{"formula": "double perovskite Ba2DyO6Sb", "xc": "DFT-r2SCAN", "largest on-site spin moment [Bohr magnetons]": 4.823}
{"formula": "F3FeK", "sg": "Pm-3m", "case": "O incorporated on the F sublattice, doped with 4.17% oxygen", "xc": "DFT-PBEsol", "remark": "doubtful: the result may have an error that comes from the set-up or the analysis", "largest on-site spin moment [Bohr magnetons]": 3.566}